Q: What does r2SCAN meta-GGA give for the O_i–O_i complex in β-trisilicon tetranitride (P63/m) (lowest-energy structure taken separately for each charge) (remark: the supercell may bias an open shell's anisotropy; not checked against measurements)?
A: The dE_f/dε_∥ ((001) biaxial strain, tension positive, charge state -1, E_F = E_VBM) is -319 meV/%, the strain derivative of the defect formation energy for uniaxial stress along [100] (tensile strain positive), charge state -1, E_F at the VBM, minimum over defect orientations is -153 meV/% and the max ∂E_form/∂ε for [100] uniaxial stress, tension positive, maximum taken over orientations, charge state q = -1, ε_F = VBM is -39 meV/%.

Q: What does r2SCAN meta-GGA give for the point defect Ir_Zr in monoclinic zirconium(IV) oxide (P21/c) (lowest-energy structure taken separately for each charge) (remark: the spin is unsure; the supercell may bias an open shell's anisotropy; not checked against measurements)?
A: The dE_f/dε_∥ ((001) biaxial strain, tension positive, charge state +1, E_F = E_VBM) is 143 meV/% and the ∂E_form/∂ε for [100] uniaxial loading with free lateral relaxation, tensile strain positive, charge +1, Fermi energy at the VBM is 38 meV/%.

Q: What does HSEsol give for the point defect Na_Al in α-aluminum(III) oxide (lowest-energy structure taken separately for each charge) (remark: the supercell may bias an open shell's anisotropy; not checked against measurements)?
A: The dE_f/dε_∥ ((001) biaxial strain, tension positive, charge state -1, E_F = E_VBM) is -312 meV/%, the strain derivative of the defect formation energy for uniaxial stress along [100] (tensile strain positive), charge state -1, E_F at the VBM, minimum over defect orientations is -141 meV/% and the max ∂E_form/∂ε for [100] uniaxial stress, tension positive, maximum taken over orientations, charge state q = -1, ε_F = VBM is -89 meV/%.

Q: What does DD-r²SCAN give for the F_i–H_i complex in c-diindium trioxide (lowest-energy structure taken separately for each charge) (remark: the supercell may bias an open shell's anisotropy; not checked against measurements)?
A: The biaxial strain coefficient of the defect formation energy ((001) plane, tensile positive), lowest value over all orientations, charge state +1, Fermi energy at the valence-band edge is -198 meV/%, the largest (most positive) strain derivative of the formation energy among defect orientations, (001) biaxial tension, charge state +1, Fermi level at the valence band maximum is -68 meV/%, the strain derivative of the defect formation energy for uniaxial stress along [110] (tensile strain positive), charge state +1, E_F at the VBM, minimum over defect orientations is -82 meV/% and the max ∂E_form/∂ε for [110] uniaxial stress, tension positive, maximum taken over orientations, charge state q = +1, ε_F = VBM is 7 meV/%.

Q: What does r2SCAN meta-GGA give for the Li_Zn–Zn_Ga complex in indium gallium zinc oxide (InGaZnO4) (P2/m) (no cation disorder, lowest-energy defect geometry at each charge) (remark: the supercell may bias an open shell's anisotropy; not checked against measurements)?
A: The dE_f/dε_∥ ((001) biaxial strain, tension positive, charge state -1, E_F = E_VBM) is -35 meV/% and the ∂E_form/∂ε for [100] uniaxial loading with free lateral relaxation, tensile strain positive, charge -1, Fermi energy at the VBM is -4 meV/%.

Task: estimate the r2SCAN meta-GGA result for the point defect Co_Ga in beta-gallium sesquioxide (lowest-energy structure taken separately for each charge) (remark: the supercell may bias an open shell's anisotropy; not checked against measurements).
Answer: dE_f/dε_∥ ((001) biaxial strain, tension positive, charge state +1, E_F = E_VBM) 82 meV/% and ∂E_form/∂ε for [100] uniaxial loading with free lateral relaxation, tensile strain positive, charge +1, Fermi energy at the VBM 32 meV/%

Task: estimate the r2SCAN meta-GGA result for the point defect Ni_Hf in monoclinic hafnium(IV) oxide (lowest-energy structure taken separately for each charge) (remark: the spin is unsure; the supercell may bias an open shell's anisotropy; not checked against measurements).
Answer: dE_f/dε_∥ ((001) biaxial strain, tension positive, charge state -1, E_F = E_VBM) 72 meV/% and ∂E_form/∂ε for [100] uniaxial loading with free lateral relaxation, tensile strain positive, charge -1, Fermi energy at the VBM -27 meV/%

Q: What does HSE06 hybrid DFT give for interstitial C in α-quartz SiO2 (P3221) (in its lowest form at each charge) (remark: not checked against measurements)?
A: The dE_f/dε_∥ ((001) biaxial strain, tension positive, charge state -2, E_F = E_VBM) is -46 meV/%, the strain derivative of the defect formation energy for uniaxial stress along [100] (tensile strain positive), charge state -2, E_F at the VBM, minimum over defect orientations is -65 meV/% and the max ∂E_form/∂ε for [100] uniaxial stress, tension positive, maximum taken over orientations, charge state q = -2, ε_F = VBM is 7 meV/%.

Q: What does r2SCAN meta-GGA give for the point defect Mn_Hf in ordered Hf0.5Zr0.5O2 (Pc) (ordered alloy, lowest-energy configuration for each charge state) (remark: the supercell may bias an open shell's anisotropy; not checked against measurements)?
A: The dE_f/dε_∥ ((001) biaxial strain, tension positive, charge state -2, E_F = E_VBM) is -49 meV/% and the ∂E_form/∂ε for [100] uniaxial loading with free lateral relaxation, tensile strain positive, charge -2, Fermi energy at the VBM is 26 meV/%.

Task: estimate the DD-r²SCAN result for a vacancy of Ge in rutile GeO2 (P42/mnm) (in its lowest form at each charge) (remark: the same atoms are lower as another defect; a doubtful state; the supercell may bias an open shell's anisotropy; not checked against measurements).
Answer: biaxial strain coefficient of the formation energy, (001) plane, tensile strain positive, charge state q = 0 -315 meV/% and strain derivative of the defect formation energy under uniaxial tension along [100], charge state 0 -83 meV/%

Q: What does r2SCAN meta-GGA give for Hf on Y's site in cubic Y2O3 (Ia-3) (in its lowest form at each charge) (remark: the supercell may bias an open shell's anisotropy; not checked against measurements)?
A: The min. slope of formation energy vs. (001) biaxial tensile strain across orientational variants of the defect, charge 0 is 44 meV/%, the max. slope of formation energy vs. (001) biaxial tensile strain across orientational variants of the defect, charge 0 is 54 meV/%, the rate of change of the formation energy with uniaxial-stress tensile strain along [110], q = 0, lowest value over orientations is 0 meV/% and the rate of change of the formation energy with uniaxial-stress tensile strain along [110], q = 0, highest value over orientations is 41 meV/%.